According to DFT (PBEsol), a Fe substitutional on Cu (FeCu) in stannite CdCu2GeSe4 (space group I-42m) (1 out of 8) has a total spin magnetic moment of the cell of 3.084 μ_B and a max. atomic spin moment ms of 2.771 μ_B. At the DFT (PBEsol) level, a Na substitutional on Sr (NaSr) in ordered Sr0.25Ca0.75O (space group Pm-3m) (1 out of 4) shows a total spin magnetic moment of the cell of 1 μ_B and a max. atomic spin moment ms of 0.107 μ_B. According to optB88-vdW, a Na substitutional on Sr (NaSr) in Al3Sr3Ge2SbO14 (space group P321) (1 out of 6) has a total spin magnetic moment of the cell of 0.998 μ_B and a max. atomic spin moment ms of 0.101 μ_B. At the DFT (PBEsol) level, V substituting for Si in monoclinic Cu2SiS3 (space group Cc) (25% V) shows a total spin magnetic moment of the cell of 1 μ_B and a max. atomic spin moment ms of 0.966 μ_B. According to OFR2, S substituting for N (site 3 of 5) in In3Ga2N5 (space group R3m) (20% S) (remark: doubtful) has a total spin magnetic moment of the cell of 0.300 μ_B and a max. atomic spin moment ms of 0.069 μ_B. At the TASK level, a Mn substitutional on Si (MnSi) in tetragonal SiS2 (space group I-42d) (1 out of 8) shows a total spin magnetic moment of the cell of 3 μ_B and a max. atomic spin moment ms of 3.478 μ_B. According to HSE06 hybrid DFT, a Cr substitutional on Cd (CrCd) in B1 CdSe (1 out of 27) has a total spin magnetic moment of the cell of 4 μ_B and a max. atomic spin moment ms of 3.275 μ_B. At the TM level, a Mo substitutional on Hg (MoHg) in stannite-type HgCu2GeS4 (1 out of 4) (remark: doubtful: the moment doesn't fit the electron count, so bands are partly filled on this k-mesh) shows a total spin magnetic moment of the cell of 1.78 μ_B and a max. atomic spin moment ms of 1.002 μ_B. At the DFT (PBEsol) level, a Cd substitutional on Al (CdAl) (4-fold site) in theta-Al2O3 (1 out of 16) (remark: doubtful: the cell isn't fully relaxed) shows a total spin magnetic moment of the cell of 1 μ_B and a max. atomic spin moment ms of 0.157 μ_B. At the DFT (PBEsol) level, a neutral H interstitial defect (H(i)) in AlInCaF6 (space group P312) (supercell of 27 atoms) shows a total spin magnetic moment of the cell of 1 μ_B and a max. atomic spin moment ms of 0.223 μ_B. According to BEEF-vdW, a Ge substitutional on P (GeP) in Ca4PBr5 (space group C2/m) (1 out of 4) has a total spin magnetic moment of the cell of 1 μ_B and a max. atomic spin moment ms of 0.258 μ_B. At the DFT (PBEsol) level, a Lu substitutional on Ba (LuBa) in ZnBaP2O7 (space group P-1) (1 out of 4) (remark: doubtful: the cell isn't fully relaxed) shows a total spin magnetic moment of the cell of 1 μ_B and a max. atomic spin moment ms of 0.103 μ_B. According to TASK, a Si substitutional on B (SiB) (site 2 of 4) in ordered Ga0.75Al0.25BN2 (space group P3m1) (with 25% silicon) (remark: doubtful) has a total spin magnetic moment of the cell of 0.980 μ_B. At the DFT (PBEsol) level, Zn substituting for Si (site 3 of 5) in 15R-SiC (space group R3m) (1 in 35) (remark: doubtful: the cell isn't fully relaxed) shows a total spin magnetic moment of the cell of 0.769 μ_B and a max. atomic spin moment ms of 0.079 μ_B. According to HSE12, As substituting for S (site 2 of 3) in a sheet of Sn5S6Se4 (1 in 12) (remark: doubtful) has a total spin magnetic moment of the cell of 0.000 μ_B and a max. atomic spin moment ms of 0.000 μ_B. According to DFT-LDA, a Hg substitutional on In (HgIn) in FeInB2O6 (space group R-3) (1 out of 7) (remark: not the ground state; doubtful: the moment doesn't fit the electron count, so bands are partly filled on this k-mesh) has a total spin magnetic moment of the cell of 30.47 μ_B and a max. atomic spin moment ms of 3.917 μ_B. At the r2SCAN meta-GGA level, a neutral vacant F site (VF) (site 2 of 2) in CsH4MnO2F4 (space group C2/c) (supercell of 24 atoms) shows a total spin magnetic moment of the cell of 9 μ_B and a max. atomic spin moment ms of 4.426 μ_B. At the DFT (PBEsol) level, Hf substituting for La in Cs2LaLuS4 (space group P-3m1) (1 in 4) (remark: doubtful) shows a total spin magnetic moment of the cell of 0.333 μ_B and a max. atomic spin moment ms of 0.050 μ_B. At the r2SCAN+rVV10 level, a neutral Si vacancy in Sr2MnSi2O7 (space group P-421m) (48-atom cell) shows a total spin magnetic moment of the cell of 16 μ_B and a max. atomic spin moment ms of 3.411 μ_B. According to HSE06+D3(BJ), an As substitutional on Se (AsSe) (site 3 of 4) in ordered W0.75Mo0.25S0.5SeTe0.5 (space group P3m1) (1 out of 12) (remark: doubtful) has a total spin magnetic moment of the cell of 0.500 μ_B and a max. atomic spin moment ms of 0.107 μ_B. According to DFT-LDA, a neutral Cl vacancy (site 1 of 3) in KMnCl3 (space group P-1) (30-atom cell) (remark: doubtful: the moment doesn't fit the electron count, so bands are partly filled on this k-mesh) has a total spin magnetic moment of the cell of 0.680 μ_B and a max. atomic spin moment ms of 4.471 μ_B. According to r2SCAN+rVV10, a Si substitutional on Bi (SiBi) in orthorhombic CrBiO3 (1 out of 8) (remark: not the ground state) has a total spin magnetic moment of the cell of 23 μ_B and a max. atomic spin moment ms of 2.519 μ_B. According to OFR2, Ag substituting for Ge in alpha-cristobalite GeO2 (space group P41212) (1 in 8) has a total spin magnetic moment of the cell of 1 μ_B and a max. atomic spin moment ms of 0.187 μ_B. According to r2SCAN+rVV10, a Ti substitutional on Sc (TiSc) in CoSc (space group Pm-3m) (1 out of 16) (remark: doubtful: the moment doesn't fit the electron count, so bands are partly filled on this k-mesh) has a total spin magnetic moment of the cell of 4.111 μ_B and a max. atomic spin moment ms of 1.052 μ_B.